| Compound | Case | Functional | Remark | Result |
|---|---|---|---|---|
| elementary step Cu(hfac)(cod)* → Cu(cyclo[CH$_{2}$CH$_{2}$CHCHCH$_{2}$CHCHCH])(hfac)* + H* on θ-CuAl$_{2}$(001) (Al termination) precovered with 3.8 CH$_{3}$/nm² | 1.83 nm² cell, cod: 1,5-cyclooctadiene, hfac: hexafluoroacetylacetonate | r²SCAN+rVV10//rev-vdW-DF2 | the same calculation in rev-vdW-DF2 missed its lab check on clean surfaces' barriers; the surface itself rearranges; the search may have missed a lower arrangement of the layer; the clean surface's value is doubtful | energy of the transition state less that on the clean surface, both relative to the gas 0.12 eV |
| Ga at the Σ5 (310)[001] symmetric tilt grain boundary in fcc Al | one solute atom per 1.01 nm² | RPBE | only its sign in r2SCAN was checked against measurements | Rice-Wang change in the work of separation per solute atom (negative if embrittling) (solute left where the cleavage finds it) -0.36 eV |